DFT results

When Ba2AgSbO6 in I4/m, no. 87 is calculated with N12, the mean electron mass is 1.98 m_e.
When Si5C in I-4m2, no. 119 (ε_biax = +1.5% in the (001) plane) is calculated with GGA-PBEsol, the density of states within about 0.2 eV of the Fermi level is 0.056 states/eV per atom, the energy relative to the unstrained cell is 4.405 meV/atom and the mean in-plane stress, positive in tension is 2.882 GPa.
When Ru3RhAl4 in Pmmm, no. 47 is calculated with MACE-MPA-0 (machine-learned potential), the shear modulus (Hill average) is 128.4 GPa, the Young's modulus (Hill average) is 316.9 GPa, the Poisson's ratio (Hill average) is 0.234, the longitudinal speed of sound in a polycrystal is 6.857 km/s, the transverse speed of sound in a polycrystal is 4.043 km/s and the elastic Debye temperature is 559.1 K.
We ran r2SCAN-L on Zr2Mo3Ir in R-3m, no. 166 (strained +1.5% in shear between [11-20] and [1-100]) and found that its calculated band gap is 0.00 eV.